Within r2SCAN, Li₈O₁₃S₃ (Fm-3c) is found to have a bulk modulus B of 42 GPa.
Mg3O2S (P3) was studied in r2SCAN+rVV10, where its computed energy band gap equals 1.8 eV.